hybrid DFT (HSE06) run on Rh2O3(II)-type Fe2O3 in Pbcn, (100) surface, 10.3 Å film (remark: doubtful) finished: EA = 4.86 eV; vs measured: Fe2O3 (α, R-3c): electron affinity = 4.5 eV
HISS+SOC run on MoW4S6Te4 in Cm, monoclinic, two-dimensional (2D) nanosheet, 2L (remark: doubtful) finished: EA = 3.40 eV
DFT (PBEsol) run on GaIn4As5 in I-4, tetragonal, (1 0 0)-oriented surface, t_film = 14.2 Å finished: EA = 3.99 eV
hybrid DFT (HSE06) run on AgRaPoF in P4/nmm, tetragonal, (1 0 1)-oriented surface, t_film = 8.4 Å finished: EA = 1.92 eV
EV93 run on Cd4MgS5 in R3m, rhombohedral, (11-20)-oriented surface, t_film = 8.2 Å finished: EA = 3.44 eV
DFT (LDA) run on SiGe in P2_1/m, monoclinic, (0 1 0)-oriented surface, hydrogen-terminated film, 5.9 Å thick finished: EA = 3.40 eV
rSCAN run on orthorhombic BeSiN2 in Pna21, (010) surface, 14.4 Å film finished: EA = 2.74 eV
HSE06+D3 run on AlGaS3 in Cmc2_1, orthorhombic, two-dimensional (2D) nanosheet, 1-layer-thick film finished: EA = 3.44 eV
DFT (r2SCAN) run on BaHfWN4 in P21/m, (110) surface, 7.9 Å film finished: EA = 1.75 eV
DFT (r2SCAN) run on Al5NP3As in Imm2, (010) surface, 7.5 Å film finished: EA = 4.02 eV
HISS+SOC run on BNbO4 in F-43m, cubic, (1 1 0)-oriented surface, t_film = 8.1 Å finished: EA = 4.97 eV
DFT (PBEsol) run on In3GaNAs3 in Cm, (010) surface, 10.1 Å film finished: EA = 4.54 eV